With PBEsol, we obtain for monoclinic Au1 Ni4 in C2/m (in the Pt₄Au lattice) a theoretical energy gap of 0.0 eV.

With PET-OMat-S (machine-learned potential), we obtain for cubic Ir1 Rh3 in Pm3̄m (-1.5% axial strain in the [001] direction) (remark: without LO-TO splitting) a highest optical phonon frequency at Γ of 222 cm⁻¹.

Calculations on tetragonal Ag2 La3 Ni1 in P4/mmm (in the Y₃NiAg₂ lattice) with r²SCAN yield a density of electronic states g(E) within roughly 0.2 eV on either side of the Fermi level of 0.958 states/eV per atom.

With MACE-MPA-0 (machine-learned potential), we obtain for Bi3O4I in P4/mmm a volume per atom of 20 A^3/atom.

With PBEsol, we obtain for tetragonal Al4 In1 P5 in I4̄ a frequency of the lowest Γ-point optical mode (negative values denote imaginary frequencies) of 107.2 cm⁻¹, an orientationally averaged electronic relative permittivity ε_r,∞ of 8.792 and a direction-averaged n(0) of 2.965.

Calculations on trigonal Br6 Ge1 Rb1 Sc1 in P312 with LDA yield a ΔE_f of -1.6 eV atom⁻¹.

With LDA, we obtain for tetragonal Pd1 Rh1 Ta2 in P4/mmm a ΔE_f of -0.4 eV atom⁻¹.

Calculations on BaSrLaTaO6 in R3 with LDA yield a volume per atom of 15 A^3/atom.